DFT results

| compound | space group | system | theory | remark | result |
|---|---|---|---|---|---|
| FeNi3Ag | Cmcm, no. 63 | - | DFT-PBEsol | - | crystallographic density D_x 9.527 g cm⁻³; mean NN distance 2.502 Å; a-axis lattice constant 3.694 Å; b 17.49 Å; c 3.667 Å; average Ni-site bond length (12 nearest neighbors) 2.549 Å |
| AlB2-type CrB2 | P6/mmm | +1% biaxial strain in the (0001) plane | PBEsol+DMFT | - | largest screened d-shell local moment in the paramagnetic phase 0.755 μ_B; largest instantaneous d-shell moment m_inst 2.010 μ_B; quasiparticle mass renormalization 1.794 |
| CaCdOS | P63mc, no. 186 | - | DFT-PBEsol | - | average electron effective mass 0.25 m_0 |
| Nb3Ru4In | R-3m, no. 166 | - | vdW-DF3-opt2 | - | E_form -0.21 eV/atom |
| SnGe | P21, no. 4 | - | DFT-PBEsol | - | Debye temperature derived from elastic moduli 238.0 K |
| α-Ti | P63/mmc | +6.75% shear strain between [0001] and [11-20] | GFN1-xTB (tight binding) | - | strain energy 11.64 meV/atom; shear stress 3.017 GPa |
| BeHgSnSe4 | I-4, no. 82 | - | PET-OMAD-S (machine-learned potential) | - | bulk elastic modulus 37 GPa |
| Cd4Sn2STe5 | P3m1, no. 156 | in the Pb4Sn2STe5 lattice | hybrid DFT (HSE06) | - | calculated energy band gap 0.00 eV |
| Sn2Hg3Se2Te3 | C2/m, no. 12 | - | PET-OMAD-S (machine-learned potential) | - | Hill shear modulus 17.18 GPa; polycrystalline Young's modulus (Hill) 46.42 GPa; Poisson's ratio (Hill) 0.351; polycrystalline longitudinal elastic wave velocity v_l 2.946 km/s; transverse acoustic velocity v_T in polycrystalline form 1.411 km/s; Debye temperature derived from elastic moduli 158.3 K |
| PtCu6Pb | P-6m2, no. 187 | - | PET-OMat-S (machine-learned potential) | - | elastic constant C11 131.4 GPa; elastic constant C12 142.4 GPa; elastic constant C13 95.06 GPa; elastic constant C33 206.4 GPa; elastic constant C44 29.60 GPa |
| BeGa2Te4 | I-4 | +2% biaxial strain in the (001) plane | DFT (r2SCAN) | doubtful: the result may have an error that comes from the set-up or the analysis | hole conductivity effective mass (directional harmonic mean) 0.303 m_0 |
| MgSnCSe | Aem2, no. 39 | - | MACE-MPA-0 (machine-learned potential) | - | Hill shear modulus 28.46 GPa; polycrystalline Young's modulus (Hill) 75.07 GPa; highest zone-center phonon frequency of the computed cell 617.6 cm-1; E − E(I212121 ordering) 42.71 meV/atom; Poisson's ratio (Hill) 0.319; polycrystalline longitudinal elastic wave velocity v_l 4.778 km/s |
| Cs3Ag3As2 | R-3m | - | MACE-MPA-0 (machine-learned potential) | - | bulk elastic modulus 20 GPa |
| AgSb2F12 | P-1 | -0.8% biaxial strain in the (001) plane | rVV10 | doubtful: the average over energy may be far from the value at the Fermi level itself, and can even change the other way | N(E) within ~0.4 eV of E_F 0.264 states/eV per atom |
| CeFeSi | P4/nmm, no. 129 | biaxially strained by +1.5% in the (001) plane | PET-OMat-S (machine-learned potential) | - | strain energy 4.494 meV/atom; mean in-plane normal stress in the tension-positive convention 2.648 GPa |
| Mg3Cu3P4 | P-43m, no. 215 | - | DFT (r2SCAN) | - | V/N 17.7 A^3/atom |
| SrPdFeAs2 | F222, no. 22 | +0.8% [001] uniaxial strain | DFT-PBEsol | - | V/N 19.3 A^3/atom |
| CoPtAl2 | P21, no. 4 | +1.5% [100] uniaxial strain | DFT-PBEsol | - | a-axis lattice constant 4.785 Å; b 4.728 Å; c 4.703 Å; crystallographic density D_x 9.612 g cm⁻³; mean NN distance 2.434 Å; distance from cobalt to the closest atom in its first coordination shell 2.412 Å |
| L12 TaRh3 | - | - | mBEEF | - | E_form -0.68 eV/atom |
| SiSeS | Pccm, no. 49 | - | rev-vdW-DF2 | doubtful: it relaxed to a cell whose proportions differ from the given one's by over 8% | V/N 25.9 A^3/atom |
| Ba2GaSnP | P21/m, no. 11 | - | PBEsol0 | - | calculated energy band gap 0.83 eV |
| Co4Pd | I4/mmm, no. 139 | biaxially strained by +0.75% in the (100) plane | DFT-PBEsol | - | c 17.40 Å; crystallographic density D_x 9.894 g cm⁻³; mean NN distance 2.446 Å; distance from cobalt to the closest atom in its first coordination shell 2.419 Å; maximum first-shell bond length around cobalt 2.642 Å; strain component in the direction normal to (100) -0.558 % |
| NiS2 | P63mc, no. 186 | - | PBEsol+DMFT | - | largest screened d-shell local moment in the paramagnetic phase 0.051 μ_B; largest instantaneous d-shell moment m_inst 1.038 μ_B; quasiparticle mass renormalization 1.088 |
| Nb5Ta | P-62m | - | HSE12s+SOC | - | N(E) within ~0.2 eV of E_F 1.133 states/eV per atom |
| Te2O3F2 | P-1, no. 2 | +2.4% [100] uniaxial strain | rev-vdW-DF2 | - | onset energy of strong light absorption (abs. coeff. 10/μm) 3.529 eV; reflectivity R(λ = 589 nm) 16.64 %; 589 nm refractive index 2.378; optical extinction coefficient at a wavelength of 589 nm 0.000; 193 nm refractive index 2.103; optical extinction coefficient at a wavelength of 193 nm 1.431 |
| BaCa3Rh6Cu2 | R3m, no. 160 | - | DFT-PBEsol | - | E_form -0.26 eV/atom |
| Na2ZnSnS4 | I-42m | - | DFT-PBEsol | - | onset energy of strong light absorption (abs. coeff. 10/μm) 3.007 eV; reflectivity R(λ = 589 nm) 20.04 %; 589 nm refractive index 2.594; optical extinction coefficient at a wavelength of 589 nm 0.244; 193 nm refractive index 2.171; optical extinction coefficient at a wavelength of 193 nm 1.475 |
| Hf2OCl5 | I4/mmm, no. 139 | biaxially strained by +1% in the (001) plane | DFT (r2SCAN) | - | a-axis lattice constant 7.069 Å; c 8.900 Å; crystallographic density D_x 4.109 g cm⁻³; mean NN distance 2.297 Å; distance from oxygen to the closest atom in its first coordination shell 1.930 Å; maximum first-shell bond length around oxygen 1.930 Å |
| C16Co2F24Se8 | P-1, no. 2 | in the C16Co2F24S8 lattice | hybrid DFT (HSE06) | doubtful: the run may have ended in a false, metastable or unconverged electronic or spin state | calculated energy band gap 1.01 eV |
| C9H3BCl4F2N2 | P-1 | at 1.5 GPa | HISS | - | calculated energy band gap 2.23 eV |
| Cs4Pd2Te3Se | C2/m, no. 12 | Cm ordering, 0% unlike pairs | DFT (r2SCAN) | - | average electron effective mass 0.73 m_0 |
| InWN3 | Pmc21, no. 26 | - | DFT-PBEsol | - | lowest Γ-point phonon frequency excluding acoustic modes (imaginary reported as negative) 36.40 cm-1; onset energy of strong light absorption (abs. coeff. 10/μm) 1.860 eV; reflectivity R(λ = 589 nm) 43.73 %; 589 nm refractive index 4.664; optical extinction coefficient at a wavelength of 589 nm 1.037; 193 nm refractive index 2.188 |